* first intermediate of Si–N bond scission in Si(NH2)3-NHBH2 (SiBN cluster model) by H3PO4 in water, 3 further explicit waters, etchant at 1 mol/L, associative path; at this point: adduct: ωB97M-V/SMD//B3LYP-D4 Si(central)–N(leaving) Wiberg index 0.69, IAO charge on the central Si atom 1.76 e, IAO charge q(N) of the leaving atom -0.94 e, Si–O Wiberg index for the newly created bond 0.66
* step MoCl5* + Si* → MoCl4* + SiCl* on the Si-terminated (112) facet of the tetragonal phase of MoSi2: r²SCAN+rVV10//rev-vdW-DF2 (remark: this method puts whole depositions too far uphill; the surface itself rearranges) reaction energy E_rxn, non-interacting separate adsorbates -0.07 eV
* reaction Ru(Cp)* + H* → Ru* + CpH* on Ru(10-15): RPBE//rev-vdW-DF2 (remark: this method puts whole depositions too far uphill) reaction energy E_rxn, non-interacting separate adsorbates 0.67 eV
* bixbyite In2O3 (Ia-3, cubic), Fe in an interstitial position: DFT (r2SCAN) Bader charge on Fe for defect charge state q = +4 1.77 e, Bader charge on Fe for defect charge state q = +3 1.70 e, Bader charge on Fe for defect charge state q = +2 1.32 e
* HfCl4 adsorbed on the hydroxylated (010) surface of β-Ga2O3 bearing 5.8 terminal OH/nm² and 5.8 bridging OH/nm², molecularly adsorbed at 0.73 per nm²: r²SCAN+rVV10 (remark: not checked against measurements) ΔE_ads (negative means binding) -2.52 eV
* tetragonal (P42/nmc) ZrO2 with Sn on 3.12% of the cation sites, stress-free, one quasi-random Zr31SnO64 cell: hybrid DFT (HSE06) (remark: the same calculation in r2SCAN+rVV10 missed its lab check) average low-frequency dielectric constant at constant strain 55.1, smallest eigenvalue of the static εr tensor at zero strain change 18.8, ε2^S (static, ε1^S ≤ ε2^S ≤ ε3^S, principal values) 68.9, maximum principal value of the clamped static dielectric tensor (constant strain) 77.7
* gas-phase ion-pair formation e⁻ + AsH2(tBu) → AsH2⁻ + tBu⁺ + e⁻: ωB97M-V//ωB97X-D3(BJ) (remark: not checked against measurements) thermodynamic threshold energy at 0 K 7.80 eV
* adsorbed IrCl3 on the Si-terminated (011) facet of IrSi (axes chosen so that b < a < c): rev-vdW-DF2 (remark: this method missed its lab check on binding energies; a bond is so stretched that an adsorbate may be little more than its pieces; some starts fell apart, so it may be short-lived) Gibbs free energy change on adsorption (harmonic) at 200 °C and 10 Pa -3.32 eV, Gibbs free energy change on adsorption (harmonic) at 300 °C and 10 Pa -3.03 eV, Gibbs free energy change on adsorption (harmonic) at 400 °C and 10 Pa -2.75 eV
* germanium atom replacing molybdenum in a free-standing 2H-MoTe2 monolayer: r²SCAN+rVV10 stable charge state at midgap Fermi level 0.00 e
* CH2C(O)CHC(CH2)O* dissociation to CH2C(O)CHC(CH)O* + H* on N/Rh(111) with 4.0 N atoms/nm², A = 1.01 nm²: r²SCAN+rVV10//rev-vdW-DF2 (remark: the same calculation in rev-vdW-DF2 missed its lab check on clean surfaces' barriers; the slab's lower magnetic state isn't used) Ea from the adsorbed reactant 1.38 eV, activation energy of the reverse reaction from the separately adsorbed products 0.40 eV, difference in gas-referenced transition-state energy between the covered and clean surfaces (covered − clean) 0.44 eV
* a-SiO2 with OH coverage of 4.1 nm⁻², Cl atom (in a molecule with no bond to the surface; bonded to Hf) of intact adsorbed HfCp2Cl2, adsorbed at an areal density of 0.69/nm²: r²SCAN ΔSCF on r²SCAN+rVV10 geometries (remark: its lab check passed, but had no case like this; one small patch, and a learned potential made the glass; the surface is metastable, as it has a lower form) BE(Cl 2p3/2) relative to E_vac of the surface prior to adsorption (single-line experimental calibration) 204.06 eV
* gaseous dmp, name: 3-dimethylaminopropyl radical: r²SCAN-D4//ωB97X-D3(BJ) (remark: this method's mean absolute error is over its lab check's limit) EA (adiabatic) -0.13 eV
* bare Au(111), ordered monolayer of the thiol C4H10S (R-SH → RS* + ½ H2, R = butyl), 4.58 molecules per nm², 1 per cell: optB88-vdW on rev-vdW-DF2 geometries (remark: not checked against measurements; without the metal adatoms that real thiolates bind; without the herringbone reconstruction) monolayer formation energy per molecule from the uncoated substrate and the vapor (negative values favorable) -0.93 eV
* RuAl intermetallic (Pm-3m, cubic), under (123)[11-1] shear, all other stress components relaxed: RPBE τ_true(γ = 1.4%) 1.25 GPa, τ_true(γ = 3.5%) 3.16 GPa, τ_true(γ = 7%) 6.39 GPa, τ_true(γ = 10.5%) 9.64 GPa, τ_true(γ = 14%) 12.7 GPa, τ_true(γ = 17.5%) 15.1 GPa
* amorphous In-Zn oxide (In:Zn = 1:3), O atom (bonded to 3 Zn at 1.89 to 1.93 Å), defect-free, quenched sample 3: LAK on r²SCAN geometries (remark: such values missed their lab check; a learned potential made the glass) ¹⁷O quadrupolar coupling constant C_Q 3.48 MHz
* neutral He atom interacting with a neutral Ca atom in vacuum, state: lowest found, energy reference: free atoms: scalar-relativistic ωB97M-V (remark: not checked against measurements) interaction energy at a separation of 0.05 Å 8188.2 eV, interaction energy at a separation of 0.07 Å 5229.6 eV, interaction energy at a separation of 0.1 Å 3121.4 eV, interaction energy at a separation of 0.125 Å 2210.3 eV, interaction energy at a separation of 0.15 Å 1649.4 eV, interaction energy at a separation of 0.2 Å 1019.3 eV
* amorphous multicomponent oxide with In, Ga and Zn cations in a mole ratio of 1:3:2, O atom (bonded to 2 Ga and 1 Zn; 2.57 Å from the defect) at an O vacancy holding one H (charge +1; as H on metal; the missing O was bonded to 2 In, 1 Ga and 1 Zn; nearest metals Ga at 1.7 Å, In at 2.1 Å, In at 2.6 Å, Zn at 2.6 Å and Ga at 3.7 Å): HSE06 on r²SCAN geometries (remark: such values missed their lab check; a learned potential made the glass) ¹⁷O quadrupolar coupling constant C_Q 4.59 MHz
* second transition state in the aqueous cleavage of the Si-N bond of SiCl(OH)2-NHSiH3 (a cluster model of nitride with leftover Cl) by OH⁻, 3 further explicit waters, etchant at 1 mol/L, associative path; at this point: Si-N breaks and 2 H transfers: ωB97M-V/SMD//B3LYP-D4 Si(central)–N(leaving) Wiberg index 0.50, IAO charge on the central Si atom 1.70 e, IAO charge q(N) of the leaving atom -1.02 e
* gaseous PbH4, name: lead tetrahydride: ωB97M-V//ωB97X-D3(BJ) (remark: not checked against measurements) vertical IE 11.10 eV, ionization energy (adiabatic, cation in loosely held pieces) 8.36 eV
* H2 adsorbed on chlorinated rutile TiO2(110) with 2.6 terminal and 2.6 bridging Cl per nm², molecularly adsorbed at 0.87 per nm²: ωB97M-V//r²SCAN+rVV10 (remark: not checked against measurements; depends on the slab's thickness) ΔE_ads (negative means binding) -0.23 eV
* the reaction CH3NHC* → CH3NC* + H* on Ir(111): optB88-vdW//rev-vdW-DF2 (remark: the same calculation in rev-vdW-DF2 missed its lab check) Ea from the adsorbed reactant 1.35 eV
* Ni(iPr-dad)2 adsorbed on Ni(111), iPr-dad: 1,4-diisopropyl-1,4-diazabutadiene: detailed balance with unit sticking on rev-vdW-DF2 (remark: this method missed its lab check on binding energies) log10 of the desorption rate constant in s⁻¹ at 200 °C -2.2, log10 of the desorption rate constant in s⁻¹ at 300 °C 1.8, log10 of the desorption rate constant in s⁻¹ at 400 °C 4.5
* monoclinic HfO2(-111) hydroxylated to 2.3 bridged and 2.3 terminal OH groups/nm², C atom (bonded to 3 H and In, and to Hf of the surface) of intact adsorbed InMe3, adsorbed at an areal density of 0.76/nm²: r²SCAN on r²SCAN+rVV10 geometries Bader atomic charge q(C) in the electronic ground state -0.45 e, C Bader charge (core-hole state, incl. hole charge) -1.23 e, increase in the adsorbate's Bader electron population with the core hole (an overestimate of the charge transfer) 0.24
* amorphous multicomponent oxide with In, Ga and Zn cations in a mole ratio of 1:2:1, O atom (bonded to 3 Ga; 2.84 Å from the defect) at an O vacancy (charge 0; the missing O was bonded to 2 Ga and 1 Zn; nearest metals Zn at 1.6 Å, Ga at 1.6 Å, Ga at 1.6 Å, Ga at 3.1 Å and Ga at 3.3 Å): HSE06 on r²SCAN geometries (remark: such values missed their lab check; a learned potential made the glass) ¹⁷O quadrupolar coupling constant C_Q -3.73 MHz
* (100)-(2×1) Si0.5Ge0.5 with one H on each dimer atom, etch step (*Ge)2(*SiH)GeH + H2O(g) + H2O(g) → (*Ge)2(*SiH)Ge(OH) + H2(g) + H2O(g) (H2O replacing H, with a second H2O as the proton's relay), cell area 1.22 nm²: r²SCAN+rVV10 (remark: one random arrangement of the alloy) product-state length of the new Ge-O bond 1.80 Å
* reduced-density amorphous InGaZnO4 (ρ = 4.75 g cm⁻³), O atom (neighbours Ga at 1.85 Å (which has 3 O), In at 2.05 Å (5 O), In at 2.14 Å (5 O); 5.68 Å from the defect) at an O vacancy holding one H (charge 0; as H on metal; the missing O was bonded to 1 Ga and 3 Zn; nearest metals Ga at 1.6 Å, Zn at 1.8 Å, Zn at 2.2 Å, Zn at 3.7 Å and Zn at 3.8 Å): DFT (r2SCAN) (remark: a learned potential made the glass; this form is never the stable one in HSE06) s-orbital spin population in the atom's PAW sphere 0.007 electrons, p-electron spin moment of the atom within its PAW sphere 0.043 electrons
* a-InGaO (In:Ga = 1:1), Ga atom (bonded to 4 O; 3.77 Å from the defect) at an O vacancy (charge +2; the missing O was bonded to 3 In; nearest metals In at 1.9 Å, In at 2.3 Å, In at 2.4 Å, In at 3.1 Å and Ga at 3.2 Å): LAK on r²SCAN geometries (remark: such values missed their lab check; a learned potential made the glass; the sign means little, as η is near 1) ⁷¹Ga quadrupole coupling C_Q (eQV_zz/h) 8.8 MHz
* hydrogenated amorphous silicon carbonitride (SiCN:H) with 39% H (modelled as Si36N22C28H54), one NH3 molecule, at one cell's bottleneck, centred 1.84 Å from the nearest atom of the undisturbed glass, closest contact H to H 1.97 Å: rev-vdW-DF2 on r²SCAN+rVV10 geometries (remark: not checked against measurements; the glass is a bond-switching model) activation energy of permeability (peak of the lowest-barrier path across the glass, gas-phase reference) 0.03 eV, diffusion activation energy ED (maximum along the most favourable pathway through the glass, measured from the most stable site) 0.48 eV
* gas-phase dissociation TiCpF2 → TiCpF + F: B2GP-PLYP-D3(BJ)//ωB97X-D3(BJ) (remark: not checked against measurements) bond cleavage energy at 0 K 6.13 eV
* zirconium nitride (ZrN) (Fm-3m, cubic), random distribution of C on the N sublattice, concentration 24% on the nitrogen sublattice, 12.0 per 100 sites overall: DFT-PBEsol atomic RMSD from ideal lattice sites 0.02 Å, largest principal strain against the perfect crystal at equal volume (in any cell, uncertain by up to 2 points) 0.2 %
* clean GaP(110), reaction Mg(C5H5)2(g) → MgC5H5* + C5H5* (dissociative adsorption; MgC5H5 goes to the P atom and C5H5 to the Ga atom) at two bonded surface atoms (bare Ga and bare P), 1.25 nm² cell: RPBE//r²SCAN+rVV10 (remark: not checked against measurements) E_ads of the unreacted molecule (negative = bound) 0.23 eV, reaction energy from separated reactants to product 0.67 eV
* electron-induced heterolytic cleavage WOCl → WCl⁺ + O⁻ in the gas phase: CCSD(T)//ωB97X-D3(BJ) (remark: not checked against measurements; some of this molecule's thresholds have a large triples correction) thermodynamic threshold energy at 0 K 14.14 eV